Simulation summary

crystal, case, method, remark, thermodynamic energy threshold E_thr at 0 K [eV]
gas-phase ion-pair formation e⁻ + MeSO3H → CH2SO2OH⁺ (as loosely held pieces) + H⁻ + e⁻, parent molecule: methanesulfonic acid, ωB97M-V//ωB97X-D3(BJ), not checked against measurements; DFT may falsely share the charge between the ion's pieces, 10.36